splitting of surface-bound MoNCl<sub>3</sub> into surface-bound MoNCl<sub>2</sub> and one chlorine adatom on the (001) face of beta-Mo<sub>2</sub>N terminated by molybdenum and nitrogen by optB88-vdW//rev-vdW-DF2 (remark: this method puts whole depositions too far uphill) → reaction energy for separately adsorbed reactants and products 0.15 eV